With r2SCAN, we obtain for a (1 0 3)-oriented ordered Mg0.5Zn0.5O surface in I-42d, tetragonal a surface energy of 1.64 J/m².